Computed values

PdCdSb (space group F-43m) / DFT-r2SCAN / calculated VBM–CBM gap: 0.00 eV